C8H15F3N4O4 [P21] | r²SCAN+rVV10 | N 2p electron count per atom (filled states): 4.0 | centroid of the occupied N 2p PDOS (E_VBM = 0): -5.36 eV | F 2p electron count per atom (filled states): 5.1 | centroid of the occupied F 2p PDOS (E_VBM = 0): -5.47 eV
Lu2Cu2O5 [Pna21] | HSE | calculated electronic band gap: 3.6 eV